[r2SCAN] VMoP₂ in P3m1: V/N = 13.9 Å³/atom
[MACE-MPA-0 (machine-learned potential)] TiPdZn2 in P4/mmm, +1.6% biaxial strain in the (100) plane: V/N = 15.2 Å³/atom
[LDA] Rb₂SrSnIBr₅ in Pmmm, at 2 GPa: V/N = 36.4 Å³/atom
[PBEsol] GaAl3N4 in Cm, +2.4% biaxial strain in the (001) plane: V/N = 11.0 Å³/atom